Relaxed structures from a DFT study of these cases:
- (cyclopentadienyl)trimethoxohafnium adsorbed on a full inhibitor layer of acetylacetone (enol) (bound by Hacac + OH* → C5H7O2* + H2O; 3.3 per nm²) on amorphous HfO2 with 6.7 OH per nm²
- the reaction [C5H7O2]* + HfCp(OMe)3 → OMe* + [C5H7O2]Hf(C5H5)(OMe)2* (HfCp(OMe)3 = (cyclopentadienyl)trimethoxohafnium) at a full inhibitor layer of acetylacetone (enol) (bound by Hacac + OH* → C5H7O2* + H2O; 3.3 per nm²) on amorphous HfO2 with 6.7 OH per nm²
- the reaction O-H* + HfCp(OMe)3 → O-Hf(C5H5)(OMe)2* + MeOH (HfCp(OMe)3 = (cyclopentadienyl)trimethoxohafnium) at a full inhibitor layer of acetylacetone (enol) (bound by Hacac + OH* → C5H7O2* + H2O; 3.3 per nm²) on amorphous HfO2 with 6.7 OH per nm²
- the reaction O-H* + HfCp(OMe)3 → O-Hf(OMe)3* + CpH (HfCp(OMe)3 = (cyclopentadienyl)trimethoxohafnium) at a full inhibitor layer of acetylacetone (enol) (bound by Hacac + OH* → C5H7O2* + H2O; 3.3 per nm²) on amorphous HfO2 with 6.7 OH per nm²
- (cyclopentadienyl)trimethoxohafnium adsorbed on a full inhibitor layer of acetylacetone (enol) (bound by Hacac + OH* → C5H7O2* + H2O; 3.3 per nm²), less one molecule per cell, on amorphous HfO2 with 6.7 OH per nm²
- the reaction O-H* + HfCp(OMe)3 → O-Hf(C5H5)(OMe)2* + MeOH (HfCp(OMe)3 = (cyclopentadienyl)trimethoxohafnium) at a full inhibitor layer of acetylacetone (enol) (bound by Hacac + OH* → C5H7O2* + H2O; 3.3 per nm²), less one molecule per cell, on amorphous HfO2 with 6.7 OH per nm²
- the reaction [C5H7O2]* + HfCp(OMe)3 → OMe* + [C5H7O2]Hf(C5H5)(OMe)2* (HfCp(OMe)3 = (cyclopentadienyl)trimethoxohafnium) at a full inhibitor layer of acetylacetone (enol) (bound by Hacac + OH* → C5H7O2* + H2O; 3.3 per nm²), less one molecule per cell, on amorphous HfO2 with 6.7 OH per nm²
- the reaction O-H* + HfCp(OMe)3 → O-Hf(OMe)3* + CpH (HfCp(OMe)3 = (cyclopentadienyl)trimethoxohafnium) at a full inhibitor layer of acetylacetone (enol) (bound by Hacac + OH* → C5H7O2* + H2O; 3.3 per nm²), less one molecule per cell, on amorphous HfO2 with 6.7 OH per nm²

They can include metastable forms and reference structures, such as a clean host or a free molecule. Learned potentials proposed many of the starting structures, and made any amorphous part.

A slab (C15H32Hf28O66), relaxed in r2SCAN+rVV10 with the first 49 atoms held:
141
Lattice="11.0452 0 0 -0.3012 10.8186 0 0 0 30" pbc="T T F"
H 3.936 6.808 6
O 4.147 7.473 6.655
H 0.503 1.544 7.021
H 2.618 3.776 7.005
O 1.034 0.885 7.479
O 1.971 3.436 7.627
H 6.892 8.544 7.691
O 1.544 9.102 7.87
O 9.528 8.735 8.066
Hf 3.057 7.979 8.209
H 4.377 10.627 8.22
O 2.018 6.307 8.3
O 4.565 9.685 8.312
O 6.901 8.257 8.61
Hf -0.088 9.996 8.559
O 10.165 4.413 8.75
Hf 2.333 1.742 8.914
O 4.261 1.958 8.916
Hf 1.026 4.792 8.981
H 6.879 6.044 8.958
O 9.872 0.572 9.287
O 6.962 5.309 9.578
O 7.571 2.533 9.751
Hf 8.725 8.243 9.782
O 1.72 0.124 9.932
Hf 5.617 9.168 10.042
O 1.548 3.061 10.13
Hf 8.717 4.309 10.109
O 3.958 7.954 10.117
Hf 5.618 2.347 10.356
O 9.403 6.454 10.389
O 10.53 9.066 10.431
O 5.564 0.263 10.567
Hf 8.797 1.012 10.78
O 7.66 9.826 10.836
O 0.983 5.385 10.872
O 5.046 4.194 10.951
O 6.887 7.56 10.973
O 9.74 2.813 11.216
Hf 6.206 5.764 11.69
O 1.466 8.172 11.661
Hf 0.733 10.249 11.7
Hf -0.152 6.857 11.828
Hf 0.517 3.438 11.92
O 7.726 4.499 11.956
O 4.279 2.079 12.061
O 6.846 1.814 12.203
Hf 3.387 7.977 12.179
O 5.192 9.052 12.168
O 9.976 0.18 12.26
O 1.014 1.496 12.36
O 4.185 6.155 12.381
O 10.287 5.044 12.597
O 2.797 10.203 12.606
Hf 5.131 0.314 12.682
Hf 7.366 8.684 12.746
Hf 4.056 3.937 12.821
O 9.417 8.114 12.773
O 2.066 4.099 13.157
O 6.808 6.87 13.478
O 6.665 10.457 13.493
Hf 7.424 3.198 13.587
O 5.797 4.371 13.6
O 0.441 9.923 13.721
O 0.396 6.863 13.906
Hf 10.761 1.083 13.983
O -0.038 3.157 14.185
O 8.847 1.782 14.277
O 3.003 8.112 14.261
O 3.845 2.769 14.615
Hf 10.257 5.14 14.58
O 4.411 0.167 14.666
Hf 10.123 8.621 14.707
Hf 2.232 10.117 14.74
O 8.288 4.767 14.765
O 7.942 8.749 14.816
H 5.051 6.3 15.045
Hf 7.873 0.184 15.123
O 1.529 1.223 15.1
O 6.527 1.926 15.057
Hf 1.921 3.324 15.062
O 3.221 5.253 15.302
Hf 7.503 6.676 15.426
Hf 1.862 6.847 15.368
O 9.601 10.54 15.395
O 9.556 6.862 15.613
O 0.787 4.983 15.839
O 0.965 8.652 15.837
O 5.479 6.35 15.917
Hf 4.83 1.674 16.039
O 6.231 10.806 16.651
H 6.464 3.932 16.785
O 3.164 0.063 16.883
O 3.041 3.109 16.932
O 5.536 3.661 16.867
H 6.088 9.913 16.989
Hf 4.131 5.118 17.065
H 0.513 0.151 17.227
O 7.688 5.322 17.207
O 7.442 7.989 17.209
O 2.771 6.826 17.265
H 2.663 2.929 17.802
H 0.753 9.454 17.861
C 2.493 0.211 17.977
H 2.639 7.416 18.008
C 0.789 10.529 18.046
O 5.077 1.506 18.231
C 8.174 7.933 18.248
H 9.185 9.785 18.182
C 8.237 5.492 18.332
H 8.171 3.371 18.625
O 5.174 6.271 18.619
C 8.631 6.745 18.822
C 8.522 9.254 18.871
O 3.123 4.583 18.956
H 7.627 9.872 18.973
H 0.333 10.775 19.003
C 3.012 0.83 19.117
C 4.307 1.369 19.212
C 8.435 4.267 19.184
H 5.517 8.782 19.388
H 9.472 4.199 19.52
C 4.725 6.839 19.658
H 9.187 6.792 19.749
H 9.021 9.15 19.834
H 2.391 0.834 20.002
C 2.862 5.28 19.988
H 7.805 4.328 20.075
H 0.794 4.939 20.249
C 5.496 8.018 20.17
C 3.567 6.43 20.343
H 6.531 7.72 20.345
C 4.833 1.831 20.543
H 5.104 2.886 20.458
H 5.748 1.281 20.774
C 1.714 4.799 20.824
H 1.82 3.727 21.001
H 5.065 8.436 21.077
H 3.274 6.967 21.234
H 4.115 1.698 21.351
H 1.629 5.329 21.77

A slab (C15H32Hf28O66), relaxed in r2SCAN+rVV10 with the first 49 atoms held:
141
Lattice="11.0452 0 0 -0.3012 10.8186 0 0 0 30" pbc="T T F"
H 3.936 6.808 6
O 4.147 7.473 6.655
H 0.503 1.544 7.021
H 2.618 3.776 7.005
O 1.034 0.885 7.479
O 1.971 3.436 7.627
H 6.892 8.544 7.691
O 1.544 9.102 7.87
O 9.528 8.735 8.066
Hf 3.057 7.979 8.209
H 4.377 10.627 8.22
O 2.018 6.307 8.3
O 4.565 9.685 8.312
O 6.901 8.257 8.61
Hf -0.088 9.996 8.559
O 10.165 4.413 8.75
Hf 2.333 1.742 8.914
O 4.261 1.958 8.916
Hf 1.026 4.792 8.981
H 6.879 6.044 8.958
O 9.872 0.572 9.287
O 6.962 5.309 9.578
O 7.571 2.533 9.751
Hf 8.725 8.243 9.782
O 1.72 0.124 9.932
Hf 5.617 9.168 10.042
O 1.548 3.061 10.13
Hf 8.717 4.309 10.109
O 3.958 7.954 10.117
Hf 5.618 2.347 10.356
O 9.403 6.454 10.389
O 10.53 9.066 10.431
O 5.564 0.263 10.567
Hf 8.797 1.012 10.78
O 7.66 9.826 10.836
O 0.983 5.385 10.872
O 5.046 4.194 10.951
O 6.887 7.56 10.973
O 9.74 2.813 11.216
Hf 6.206 5.764 11.69
O 1.466 8.172 11.661
Hf 0.733 10.249 11.7
Hf -0.152 6.857 11.828
Hf 0.517 3.438 11.92
O 7.726 4.499 11.956
O 4.279 2.079 12.061
O 6.846 1.814 12.203
Hf 3.387 7.977 12.179
O 5.192 9.052 12.168
O 9.979 0.179 12.259
O 1.014 1.498 12.357
O 4.183 6.157 12.382
O 10.282 5.045 12.595
O 2.796 10.201 12.609
Hf 5.134 0.316 12.683
Hf 7.365 8.684 12.743
Hf 4.048 3.936 12.819
O 9.421 8.115 12.775
O 2.061 4.119 13.172
O 6.816 6.868 13.475
O 6.669 10.457 13.488
Hf 7.415 3.195 13.589
O 5.791 4.374 13.594
O 0.445 9.921 13.724
O 0.4 6.853 13.901
Hf 10.762 1.086 13.983
O -0.037 3.157 14.185
O 8.848 1.788 14.276
O 2.998 8.108 14.269
O 3.834 2.784 14.606
Hf 10.239 5.127 14.578
O 4.41 0.181 14.654
Hf 10.118 8.631 14.706
Hf 2.24 10.13 14.74
O 8.275 4.768 14.78
O 7.94 8.749 14.813
O 6.521 1.916 15.043
H 5.031 6.351 15.04
Hf 7.868 0.189 15.122
O 1.531 1.224 15.092
Hf 1.925 3.331 15.085
Hf 1.835 6.829 15.34
O 3.21 5.283 15.369
Hf 7.5 6.695 15.43
O 9.598 10.541 15.39
O 9.563 6.867 15.617
O 0.761 4.981 15.838
O 0.964 8.641 15.844
O 5.469 6.433 15.905
Hf 4.817 1.691 16.046
O 6.227 10.795 16.647
H 6.487 3.932 16.657
O 5.56 3.676 16.78
O 3.21 0.099 16.872
O 3.059 3.092 16.927
H 6.086 9.899 16.976
Hf 4.196 5.137 17.11
O 7.614 5.367 17.21
O 7.475 8.036 17.211
H 0.573 0.493 17.323
O 2.533 6.725 17.39
H 0.697 9.664 17.632
H 2.773 3.012 17.849
H 0.143 7.587 17.902
C 2.556 0.251 17.983
C 0.822 10.673 18.023
O 5.141 1.546 18.221
C 8.092 7.943 18.317
C 8.057 5.5 18.391
H 9.34 9.643 18.386
O 5.003 6.699 18.484
C 2.148 7.218 18.532
H 8.936 3.593 18.706
C 0.684 7.231 18.779
O 3.515 4.495 18.933
H 0.374 6.19 18.925
C 8.409 6.734 18.944
H 7.69 9.979 18.857
C 8.491 9.245 18.953
H 0.408 10.773 19.024
C 3.118 0.789 19.137
H 7.238 3.688 19.134
C 4.412 1.333 19.221
C 8.186 4.232 19.181
C 4.468 7.489 19.303
C 3.066 7.644 19.464
H 5.619 9.23 19.605
H 3.513 5.064 19.704
H 0.414 7.812 19.659
H 8.865 6.758 19.924
H 2.513 0.781 20.033
H 8.788 9.134 19.995
H 8.467 4.408 20.218
C 5.366 8.323 20.166
H 2.705 8.179 20.331
H 6.292 7.793 20.382
H 6.015 1.425 20.617
C 4.971 1.735 20.554
H 4.944 2.828 20.599
H 4.869 8.636 21.083
H 4.405 1.328 21.39

A slab (C22H42Hf29O68), relaxed in r2SCAN+rVV10 with the first 49 atoms held:
161
Lattice="11.0452 0 0 -0.3012 10.8186 0 0 0 32.5" pbc="T T F"
H 3.936 6.808 6
O 4.147 7.473 6.655
H 0.503 1.544 7.021
H 2.618 3.776 7.005
O 1.034 0.885 7.479
O 1.971 3.436 7.627
H 6.892 8.544 7.691
O 1.544 9.102 7.869
O 9.528 8.735 8.066
Hf 3.057 7.979 8.209
H 4.377 10.627 8.22
O 2.018 6.307 8.3
O 4.565 9.685 8.312
O 6.901 8.257 8.61
Hf -0.088 9.996 8.559
O 10.165 4.413 8.75
Hf 2.333 1.742 8.914
O 4.261 1.958 8.916
Hf 1.026 4.792 8.981
H 6.879 6.044 8.958
O 9.872 0.572 9.287
O 6.962 5.309 9.578
O 7.571 2.533 9.751
Hf 8.725 8.243 9.782
O 1.72 0.124 9.932
Hf 5.617 9.168 10.042
O 1.548 3.061 10.13
Hf 8.717 4.309 10.109
O 3.958 7.954 10.117
Hf 5.618 2.347 10.356
O 9.403 6.454 10.389
O 10.53 9.066 10.431
O 5.564 0.263 10.567
Hf 8.797 1.012 10.78
O 7.66 9.826 10.836
O 0.983 5.385 10.872
O 5.046 4.194 10.951
O 6.887 7.56 10.973
O 9.74 2.813 11.216
Hf 6.206 5.764 11.69
O 1.466 8.172 11.661
Hf 0.733 10.249 11.7
Hf -0.152 6.857 11.828
Hf 0.517 3.438 11.92
O 7.726 4.499 11.956
O 4.279 2.079 12.061
O 6.846 1.814 12.203
Hf 3.387 7.977 12.179
O 5.192 9.052 12.168
O 9.976 0.18 12.256
O 1.008 1.502 12.347
O 4.18 6.154 12.381
O 10.289 5.05 12.602
O 2.794 10.2 12.601
Hf 5.145 0.318 12.677
Hf 7.364 8.679 12.746
Hf 4.051 3.934 12.814
O 9.42 8.11 12.773
O 2.065 4.123 13.177
O 6.807 6.867 13.478
O 6.677 10.459 13.48
Hf 7.414 3.196 13.595
O 5.789 4.375 13.596
O 0.437 9.923 13.718
O 0.412 6.859 13.917
Hf 10.758 1.09 13.976
O -0.035 3.166 14.194
O 8.847 1.791 14.274
O 2.993 8.105 14.274
O 4.415 0.185 14.637
O 3.841 2.799 14.622
Hf 10.245 5.136 14.587
Hf 10.11 8.626 14.7
Hf 2.236 10.146 14.723
O 8.28 4.766 14.768
O 7.939 8.749 14.812
O 1.536 1.239 15.049
Hf 7.868 0.186 15.118
O 6.521 1.919 15.054
Hf 1.924 3.344 15.085
H 5.026 6.264 15.077
O 3.187 5.277 15.428
Hf 7.49 6.672 15.435
Hf 1.841 6.855 15.377
O 9.598 10.542 15.385
O 9.555 6.867 15.613
O 0.961 8.673 15.845
O 0.755 4.992 15.873
O 5.475 6.351 15.935
Hf 4.812 1.673 16.046
O 6.216 10.759 16.618
O 3.162 0.116 16.806
H 6.467 3.907 16.774
O 3.04 3.048 16.938
O 5.544 3.622 16.883
H 6.079 9.868 16.963
H 0.313 10.355 17.146
Hf 4.166 5.083 17.169
O 7.648 5.318 17.203
O 7.455 7.99 17.205
H 0.665 1.242 17.422
O 2.653 6.83 17.431
C 0.991 0.283 17.839
C 2.482 0.314 17.901
H 2.769 2.942 17.859
H 0.772 8.62 17.902
O 5.117 1.399 18.227
C 8.139 7.908 18.276
H 9.291 9.678 18.261
C 8.084 5.472 18.383
C 2.446 7.514 18.527
H 0.352 5.036 18.58
O 5.173 6.414 18.572
H 8.538 3.417 18.739
H 0.367 7.162 18.743
H 0.554 0.158 18.83
C 1.063 8.004 18.753
C 8.508 6.709 18.886
C 8.525 9.221 18.897
H 7.677 9.91 18.89
O 3.4 4.534 19
C 3.101 0.6 19.104
C 4.473 0.942 19.198
H 0.554 2.455 19.197
C 8.065 4.255 19.257
H 7.017 3.976 19.417
C 4.743 7.217 19.439
C 3.436 7.756 19.451
C 0.34 4.635 19.585
H 0.972 8.553 19.688
C 0.459 3.262 19.907
H 8.975 6.741 19.859
H 8.924 9.113 19.906
H 2.518 0.557 20.014
H 8.555 4.417 20.215
H 6.334 8.402 20.204
H 6.042 0.059 20.282
H 3.17 8.379 20.293
C 5.226 0.76 20.48
C 5.669 7.608 20.552
Hf 2.567 4.358 20.71
H 5.667 1.708 20.789
C 0.247 5.351 20.801
H 6.292 6.759 20.828
H 0.177 6.423 20.909
H 4.6 0.372 21.28
C 0.408 3.128 21.316
H 5.118 7.975 21.416
O 3.452 2.853 21.596
H 0.49 2.204 21.869
C 0.279 4.417 21.87
O 3.154 5.804 21.875
H 2.602 7.741 22.297
C 2.842 6.792 22.797
C 3.468 2.37 22.904
H 0.246 4.659 22.922
H 2.725 1.573 23.043
H 4.454 1.954 23.143
H 1.976 6.517 23.414
H 3.688 6.972 23.47
H 3.256 3.159 23.639

A slab (C15H32Hf28O66), relaxed in r2SCAN+rVV10 with the first 49 atoms held:
141
Lattice="11.0452 0 0 -0.3012 10.8186 0 0 0 30" pbc="T T F"
H 3.936 6.808 6
O 4.147 7.473 6.655
H 0.503 1.544 7.021
H 2.618 3.776 7.005
O 1.034 0.885 7.479
O 1.971 3.436 7.627
H 6.892 8.544 7.691
O 1.544 9.102 7.87
O 9.528 8.735 8.066
Hf 3.057 7.979 8.209
H 4.377 10.627 8.22
O 2.018 6.307 8.3
O 4.565 9.685 8.312
O 6.901 8.257 8.61
Hf -0.088 9.996 8.559
O 10.165 4.413 8.75
Hf 2.333 1.742 8.914
O 4.261 1.958 8.916
Hf 1.026 4.792 8.981
H 6.879 6.044 8.958
O 9.872 0.572 9.287
O 6.962 5.309 9.578
O 7.571 2.533 9.751
Hf 8.725 8.243 9.782
O 1.72 0.124 9.932
Hf 5.617 9.168 10.042
O 1.548 3.061 10.13
Hf 8.717 4.309 10.109
O 3.958 7.954 10.117
Hf 5.618 2.347 10.356
O 9.403 6.454 10.389
O 10.53 9.066 10.431
O 5.564 0.263 10.567
Hf 8.797 1.012 10.78
O 7.66 9.826 10.836
O 0.983 5.385 10.872
O 5.046 4.194 10.951
O 6.887 7.56 10.973
O 9.74 2.813 11.216
Hf 6.206 5.764 11.69
O 1.466 8.172 11.661
Hf 0.733 10.249 11.7
Hf -0.152 6.857 11.828
Hf 0.517 3.438 11.92
O 7.726 4.499 11.956
O 4.279 2.079 12.061
O 6.846 1.814 12.203
Hf 3.387 7.977 12.179
O 5.192 9.052 12.168
O 9.976 0.18 12.259
O 1.013 1.496 12.36
O 4.185 6.155 12.38
O 10.287 5.044 12.596
O 2.797 10.203 12.606
Hf 5.131 0.315 12.682
Hf 7.366 8.684 12.747
Hf 4.056 3.938 12.821
O 9.417 8.115 12.772
O 2.066 4.097 13.156
O 6.807 6.869 13.477
O 6.666 10.458 13.492
Hf 7.424 3.198 13.587
O 5.798 4.371 13.599
O 0.441 9.924 13.721
O 0.396 6.862 13.905
Hf 10.761 1.083 13.983
O -0.038 3.157 14.185
O 8.846 1.781 14.275
O 3.002 8.112 14.26
O 3.846 2.769 14.615
Hf 10.257 5.14 14.579
O 4.41 0.168 14.666
Hf 10.122 8.622 14.707
Hf 2.232 10.117 14.741
O 8.289 4.768 14.759
O 7.941 8.749 14.817
H 5.047 6.308 15.047
Hf 7.871 0.185 15.124
O 1.529 1.223 15.1
O 6.526 1.926 15.055
Hf 1.921 3.323 15.062
O 3.221 5.252 15.301
Hf 7.502 6.674 15.427
Hf 1.863 6.847 15.368
O 9.599 10.539 15.394
O 9.556 6.863 15.611
O 0.786 4.982 15.841
O 0.964 8.651 15.834
O 5.478 6.352 15.919
Hf 4.831 1.674 16.04
O 6.224 10.807 16.647
H 6.472 3.931 16.792
O 3.162 0.061 16.88
O 3.045 3.104 16.929
O 5.541 3.663 16.869
H 6.082 9.915 16.988
Hf 4.131 5.116 17.064
H 0.51 0.143 17.222
O 7.703 5.332 17.203
O 7.435 7.998 17.212
O 2.778 6.832 17.259
H 2.667 2.927 17.8
H 0.75 9.45 17.865
C 2.49 0.209 17.974
H 2.644 7.413 18.009
C 0.786 10.527 18.043
O 5.075 1.509 18.234
C 8.167 7.947 18.25
H 9.159 9.81 18.199
C 8.289 5.505 18.313
H 9.333 3.672 18.541
O 5.167 6.261 18.627
C 8.648 6.761 18.814
O 3.101 4.585 18.942
C 8.496 9.269 18.882
H 7.595 9.877 18.98
H 0.329 10.778 18.998
C 3.009 0.825 19.115
H 7.683 3.645 19.144
C 8.588 4.256 19.09
C 4.304 1.365 19.214
H 5.516 8.77 19.416
C 4.71 6.83 19.662
H 9.217 6.815 19.733
H 8.99 9.165 19.847
H 2.389 0.826 20.001
C 2.825 5.291 19.966
H 8.961 4.462 20.092
H 0.765 4.85 20.162
C 5.489 7.997 20.189
C 3.534 6.435 20.327
H 6.522 7.69 20.362
C 4.823 1.831 20.545
H 4.981 2.912 20.493
H 5.797 1.374 20.729
C 1.663 4.815 20.785
H 1.819 3.769 21.058
H 5.06 8.408 21.1
H 3.232 6.977 21.212
H 4.148 1.602 21.368
H 1.508 5.411 21.682

A slab (C23H46Hf29O69), relaxed in r2SCAN+rVV10 with the first 49 atoms held:
167
Lattice="11.0452 0 0 -0.3012 10.8186 0 0 0 32.5" pbc="T T F"
H 3.936 6.808 6
O 4.147 7.473 6.655
H 0.503 1.544 7.021
H 2.618 3.776 7.005
O 1.034 0.885 7.479
O 1.971 3.436 7.627
H 6.892 8.544 7.691
O 1.544 9.102 7.869
O 9.528 8.735 8.066
Hf 3.057 7.979 8.209
H 4.377 10.627 8.22
O 2.018 6.307 8.3
O 4.565 9.685 8.312
O 6.901 8.257 8.61
Hf -0.088 9.996 8.559
O 10.165 4.413 8.75
Hf 2.333 1.742 8.914
O 4.261 1.958 8.916
Hf 1.026 4.792 8.981
H 6.879 6.044 8.958
O 9.872 0.572 9.287
O 6.962 5.309 9.578
O 7.571 2.533 9.751
Hf 8.725 8.243 9.782
O 1.72 0.124 9.932
Hf 5.617 9.168 10.042
O 1.548 3.061 10.13
Hf 8.717 4.309 10.109
O 3.958 7.954 10.117
Hf 5.618 2.347 10.356
O 9.403 6.454 10.389
O 10.53 9.066 10.431
O 5.564 0.263 10.567
Hf 8.797 1.012 10.78
O 7.66 9.826 10.836
O 0.983 5.385 10.872
O 5.046 4.194 10.951
O 6.887 7.56 10.973
O 9.74 2.813 11.216
Hf 6.206 5.764 11.69
O 1.466 8.172 11.661
Hf 0.733 10.249 11.7
Hf -0.152 6.857 11.828
Hf 0.517 3.438 11.92
O 7.726 4.499 11.956
O 4.279 2.079 12.061
O 6.846 1.814 12.203
Hf 3.387 7.977 12.179
O 5.192 9.052 12.168
O 9.984 0.182 12.25
O 1.005 1.507 12.356
O 4.178 6.145 12.378
O 10.296 5.039 12.602
O 2.807 10.224 12.601
Hf 5.153 0.31 12.673
Hf 4.015 3.948 12.834
O 9.41 8.114 12.755
Hf 7.356 8.679 12.751
O 2.021 4.072 13.227
O 6.802 6.851 13.474
O 6.651 10.429 13.523
Hf 7.432 3.185 13.586
O 5.778 4.302 13.622
O 0.46 9.92 13.697
O 0.41 6.887 13.878
Hf 10.774 1.087 13.974
O 3.036 8.151 14.238
O 8.854 1.779 14.256
O -0.054 3.158 14.28
Hf 10.287 5.142 14.582
O 4.445 0.221 14.655
O 3.768 2.824 14.678
O 8.312 4.767 14.732
Hf 10.134 8.611 14.675
Hf 2.252 10.173 14.703
O 7.952 8.708 14.822
O 1.584 1.196 15.064
H 5.036 6.648 15.124
Hf 7.918 0.157 15.15
O 6.555 1.849 15.155
Hf 1.857 3.328 15.211
O 3.255 5.354 15.243
Hf 1.876 6.906 15.334
O 9.632 10.511 15.32
Hf 7.539 6.652 15.409
O 9.588 6.849 15.595
O 0.97 8.701 15.815
O 0.816 5.104 15.867
Hf 4.795 1.773 16.006
O 5.512 6.503 15.959
O 5.475 3.754 16.743
H 6.414 4.012 16.713
O 3.36 0.132 16.907
H 9.476 2.595 16.859
H 10.286 1.011 16.989
Hf 4.108 5.219 16.997
O 6.902 10.554 16.963
O 2.95 3.439 17.124
O 7.606 5.225 17.128
H 7.052 9.608 17.143
O 2.92 7.032 17.159
O 0.458 2.646 17.279
O 7.724 7.868 17.293
C 10.239 2.02 17.4
H 1.303 9.155 17.657
H 2.937 7.728 17.817
O 5.386 1.538 18.064
H 9.861 9.267 18.133
C 2.993 10.42 18.08
C 8.086 5.254 18.295
C 8.515 7.646 18.268
H 9.938 1.953 18.452
C 1.705 9.773 18.466
H 7.246 3.316 18.649
H 0.981 10.585 18.604
Hf 1.651 3.296 18.715
O 5.209 6.055 18.742
C 8.743 6.382 18.807
C 5.345 0.626 18.938
C 9.168 8.853 18.874
C 4.033 10.482 19.003
C 7.914 4.026 19.136
O 2.65 5.155 19.07
H 8.425 9.63 19.063
H 8.887 3.559 19.291
H 1.792 9.219 19.4
H 7.369 0.564 19.475
H 6.198 8.5 19.471
H 0.434 6.424 19.633
H 9.276 6.298 19.745
C 4.902 6.857 19.665
O 2.496 1.925 19.783
H 9.718 8.621 19.786
C 2.527 6.181 19.863
H 3.943 9.898 19.907
C 6.412 0.687 19.989
O 0.251 3.63 20.057
H 7.515 4.292 20.117
C 3.589 7.002 20.171
C 5.969 7.74 20.225
H 6.417 1.68 20.445
C 1.181 6.479 20.429
H 6.879 7.164 20.386
H 4.675 4.185 20.58
H 2.015 0.204 20.804
H 5.999 10.744 20.759
H 1.163 7.465 20.89
H 3.416 7.776 20.905
C 2.31 1.242 20.986
H 5.655 8.225 21.147
C 10.547 3.704 21.223
H 0.915 5.735 21.179
H 9.863 2.85 21.307
H 9.936 4.616 21.253
H 3.242 1.229 21.563
H 1.531 1.71 21.601
C 4.683 4.011 21.664
H 4.983 2.961 21.778
H 2.443 3.774 22.004
H 0.142 3.704 22.117
H 6.662 5.019 22.199
C 3.357 4.268 22.301
C 5.603 4.933 22.395
C 3.505 5.191 23.272
C 4.901 5.606 23.33
H 2.721 5.579 23.909
H 5.298 6.339 24.02

A slab (C18H40Hf29O69), relaxed in r2SCAN+rVV10 with the first 49 atoms held:
156
Lattice="11.0452 0 0 -0.3012 10.8186 0 0 0 32.5" pbc="T T F"
H 3.936 6.808 6
O 4.147 7.473 6.655
H 0.503 1.544 7.021
H 2.618 3.776 7.005
O 1.034 0.885 7.479
O 1.971 3.436 7.627
H 6.892 8.544 7.691
O 1.544 9.102 7.869
O 9.528 8.735 8.066
Hf 3.057 7.979 8.209
H 4.377 10.627 8.22
O 2.018 6.307 8.3
O 4.565 9.685 8.312
O 6.901 8.257 8.61
Hf -0.088 9.996 8.559
O 10.165 4.413 8.75
Hf 2.333 1.742 8.914
O 4.261 1.958 8.916
Hf 1.026 4.792 8.981
H 6.879 6.044 8.958
O 9.872 0.572 9.287
O 6.962 5.309 9.578
O 7.571 2.533 9.751
Hf 8.725 8.243 9.782
O 1.72 0.124 9.932
Hf 5.617 9.168 10.042
O 1.548 3.061 10.13
Hf 8.717 4.309 10.109
O 3.958 7.954 10.117
Hf 5.618 2.347 10.356
O 9.403 6.454 10.389
O 10.53 9.066 10.431
O 5.564 0.263 10.567
Hf 8.797 1.012 10.78
O 7.66 9.826 10.836
O 0.983 5.385 10.872
O 5.046 4.194 10.951
O 6.887 7.56 10.973
O 9.74 2.813 11.216
Hf 6.206 5.764 11.69
O 1.466 8.172 11.661
Hf 0.733 10.249 11.7
Hf -0.152 6.857 11.828
Hf 0.517 3.438 11.92
O 7.726 4.499 11.956
O 4.279 2.079 12.061
O 6.846 1.814 12.203
Hf 3.387 7.977 12.179
O 5.192 9.052 12.168
O 9.981 0.183 12.253
O 1.004 1.507 12.355
O 4.179 6.148 12.378
O 10.297 5.043 12.61
O 2.803 10.22 12.603
Hf 5.153 0.311 12.675
Hf 4.02 3.948 12.824
O 9.413 8.112 12.763
Hf 7.359 8.677 12.755
O 2.025 4.082 13.204
O 6.802 6.853 13.482
O 6.655 10.429 13.521
Hf 7.428 3.187 13.589
O 5.78 4.316 13.615
O 0.454 9.918 13.7
O 0.413 6.886 13.887
Hf 10.771 1.088 13.976
O 3.04 8.14 14.242
O 8.855 1.789 14.258
O -0.046 3.164 14.272
O 3.779 2.811 14.633
Hf 10.289 5.146 14.592
O 4.443 0.211 14.654
O 8.313 4.769 14.743
Hf 10.134 8.615 14.687
Hf 2.245 10.179 14.706
O 7.954 8.709 14.827
O 1.593 1.199 15.045
Hf 7.912 0.165 15.149
O 6.545 1.853 15.148
H 5.044 6.577 15.109
Hf 1.875 3.332 15.17
O 3.225 5.303 15.241
Hf 1.883 6.911 15.339
O 9.632 10.52 15.329
Hf 7.537 6.65 15.42
O 9.587 6.852 15.614
O 0.972 8.697 15.823
O 0.818 5.101 15.89
Hf 4.773 1.774 16.003
O 5.505 6.464 15.958
O 5.48 3.747 16.742
H 6.419 4.006 16.723
H 9.436 2.764 16.801
O 3.349 0.122 16.892
O 6.873 10.545 16.945
Hf 4.088 5.179 16.992
H 10.031 1.102 17.056
O 2.984 3.322 17.066
O 3.049 7.125 17.116
H 7.014 9.596 17.119
O 7.609 5.221 17.158
H 3.585 7.916 17.227
O 0.397 2.581 17.281
O 7.649 7.873 17.293
C 10.104 2.135 17.402
H 1.359 9.039 17.798
O 5.383 1.509 18.053
C 2.971 10.419 18.071
C 8.038 5.278 18.345
C 8.39 7.684 18.315
H 9.734 9.312 18.25
H 9.778 2.18 18.446
H 0.912 10.626 18.358
C 1.662 9.838 18.478
Hf 1.651 3.243 18.638
H 7.43 3.242 18.644
O 2.551 5.177 18.785
O 5.139 5.969 18.805
H 0.599 7.044 18.788
C 5.347 0.584 18.91
C 8.627 6.434 18.876
C 8.98 8.914 18.94
H 8.221 9.693 19.038
C 4.039 10.432 18.964
C 7.861 4.066 19.21
H 7.356 0.773 19.524
H 1.678 9.502 19.512
H 8.818 3.77 19.639
C 2.359 6.226 19.554
O 2.542 1.92 19.736
C 0.954 6.653 19.749
H 9.123 6.375 19.836
C 4.766 6.712 19.752
H 6.181 8.27 19.827
H 9.45 8.712 19.902
H 3.953 9.84 19.865
C 6.378 0.661 19.996
O 0.327 3.631 20.046
H 7.184 4.312 20.034
H 0.324 5.799 19.979
C 3.411 6.913 20.108
H 0.86 7.43 20.505
C 5.815 7.481 20.493
H 6.194 1.56 20.591
H 6.07 10.609 20.65
H 6.666 6.838 20.711
H 3.181 7.698 20.814
C 2.357 1.378 21.01
H 2.932 0.451 21.107
H 1.302 1.15 21.205
C 10.823 3.757 21.317
H 10.225 4.676 21.409
H 5.427 7.934 21.404
H 10.158 2.914 21.543
H 2.704 2.07 21.787
H 0.555 3.79 22.091
